DFT results

We ran HSE on Na2AgCu3O6 (space group C2/m) and found that its calculated band gap is 1.02 eV.
We ran r²SCAN on La₂Fe₈Ni₉ (space group R-3m, #166) and found that its calculated band gap is 0.00 eV.
We ran HSE on KMg4BiSb2 (space group R-3m) and found that its calculated band gap is 0.97 eV.
When Cs₂Ta₃I₆Cl₃ (space group C2/m, #12) is calculated with HSE, the calculated band gap is 1.69 eV.
We ran r²SCAN on RhNbO4 (space group Cmmm) and found that its calculated band gap is 0.40 eV.
We ran r²SCAN+U on CrTiO4 (space group I41md) and found that its calculated band gap is 0.00 eV.
When Cs₂HfTe₃ (space group Cmcm, #63) is calculated with HSE, the calculated band gap is 1.60 eV.
We ran HSE on SnCl₂F₂ (space group Cmce, #64) and found that its calculated band gap is 3.94 eV.
When Ag₂PbS₂ (space group P-3m1, #164) is calculated with HSE, the calculated band gap is 1.07 eV.
When BaLu₂ZnO₅ (space group I4/mcm, #140) is calculated with DD-r²SCANH with spin-orbit coupling, the calculated band gap is 5.97 eV.
When elpasolite Cs₂KYbF₆ is calculated with HSE, the calculated band gap is 6.80 eV.
We ran DD-r²SCANH with spin-orbit coupling on BaP₂N₄ (space group F-43m, #216) and found that its calculated band gap is 4.54 eV.
When LiYCdAs₂ (space group P3m1, #156) is calculated with HSE, the calculated band gap is 1.12 eV.
When chalcopyrite AgAlTe₂ is calculated with DD-r²SCANH with spin-orbit coupling, the calculated band gap is 2.31 eV. In the lab, AgAlTe2 (I-42d) shows a band gap of 2.35 eV (chalcopyrite).
We ran HSE on Cu₃TaTe₂Se₂ (space group Cmm2, #35) and found that its calculated band gap is 1.83 eV.
We ran HSE on Cs₃(OH)₃·2H₂O (space group Amm2, #38) and found that its calculated band gap is 5.83 eV.
When HfOS (space group R3m, #160) is calculated with GGA-PBE, the calculated band gap is 2.04 eV.
We ran r²SCAN on BaCr2H6 (space group Cmmm) and found that its calculated band gap is 0.20 eV.
When Na₃AuO₂ (space group C2/m, #12) is calculated with r²SCAN, the calculated band gap is 1.81 eV.
When RaBa₂WO₆ (space group I4/m, #87) is calculated with r²SCAN, the calculated band gap is 3.08 eV.
We ran HSE06 with spin-orbit coupling on Ag₂PdBr₆ (space group C2/m, #12) and found that its calculated band gap is 0.54 eV.
When TlSe-type TlInS₂ is calculated with HSE, the calculated band gap is 1.40 eV. In the lab, TlInS2 (C2/c) shows a band gap of 2.2 eV (indirect).
We ran HSE on AcPaO₄ (space group R-3m, #166) and found that its calculated band gap is 4.85 eV.
We ran HSE on CaMgCu₂As₂ (space group P2₁/m, #11) and found that its calculated band gap is 0.25 eV.
When Rb₂CaCdBr₆ (space group Fm-3m, #225) is calculated with r²SCAN+rVV10, the calculated band gap is 3.67 eV.
We ran HSE on Ca(OH)2 (space group Fdd2) and found that its calculated band gap is 6.53 eV.
We ran r²SCAN on La2GaAlO6 (space group C2/m) and found that its calculated band gap is 4.39 eV.
When LiCaMnH₈ (space group I-4, #82) is calculated with HSE, the calculated band gap is 3.62 eV.
When CsCl-type NaF is calculated with HSE, the calculated band gap is 8.12 eV. In the lab, NaF (NaCl structure, Fm-3m) shows a band gap of 11.6 eV.
When YCr₂Si₂C (space group P4/mmm, #123) (spin polarisation off) is calculated with r²SCAN, the calculated band gap is 0.00 eV.
When BeV₂O₆ (space group C2/c, #15) is calculated with HSE, the calculated band gap is 4.23 eV.
When NiAl2S4 (space group P-3m1) is calculated with HSE, the calculated band gap is 2.39 eV.